Simulation summary

Q: What does PBEsol give for a (1 0 0)-oriented tetragonal Cs2RbNbOF5 surface [I4mm] (9.9 Å film)?
A: The surface energy is 0.2 J/m2.

Task: estimate the PET-OMat-S (machine-learned potential) result for hexagonal Mg3RuPd2In3 [P-62m].
Answer: shear modulus (Hill average) 23.67 GPa, Young's modulus (Hill average) 64.20 GPa, elastic constant C11 127.3 GPa, elastic constant C12 82.20 GPa, elastic constant C13 61.52 GPa and elastic constant C33 68.41 GPa

Q: What does r²SCAN+D4 give for the (100) surface of CdZn2S3 [Imm2] (3.9 Å film)?
A: The electron affinity is 3.3 eV.

Q: What does LDA give for a Br atom occupying an I lattice site (site 1 of 2) in a sheet of ZrI2 (1 in 24) (remark: doubtful: it includes the strain energy of another functional's geometry)?
A: The substitution energy is -0.5 eV.

Q: What does r2SCAN give for a neutral vacancy on the Cu sublattice (site 2 of 2) in hexagonal Au2Cu [P-62m] (27-atom cell)?
A: The density of states within about 0.4 eV of the Fermi level is 0.297 states/eV per atom.

Task: estimate the r2SCAN result for an Ir atom occupying a Pt lattice site in tetragonal Ru2PtGa4 [I4/mmm] (1 in 4).
Answer: substitution energy 0.0 eV

Q: What does EAM (force field) give for a (1 1 0)-oriented tetragonal CoPtCu2 surface [P4mm] (7.5 Å film)?
A: The surface energy is 2.1 J/m2.

Task: estimate the r²SCAN+rVV10 result for tetragonal Nb2Co [I4/mcm].
Answer: volume 15 Å³/atom

Q: What does optB88-vdW give for As substituting for W (14-fold site) in W [Pm-3n] (1 in 32)?
A: The density of states within about 0.4 eV of the Fermi level is 0.482 states/eV per atom.

Q: What does AM05 give for a Ba atom occupying a Sr lattice site (12-fold site) in trigonal Sr9In3O2 [P-3m1] (1 in 18)?
A: The density of states within about 0.4 eV of the Fermi level is 0.806 states/eV per atom.

Task: estimate the HSE06 result for a (1 1 0)-oriented tetragonal Co4PdAl5 surface [P4/mmm] (7.9 Å film).
Answer: work function 4.7 eV

Task: estimate the HSE06 result for a (1 1 0)-oriented tetragonal Sc3Ir2Cu surface [P4/mmm] (6.7 Å film) (remark: doubtful: it includes the strain energy of another functional's geometry).
Answer: surface energy 1.7 J/m2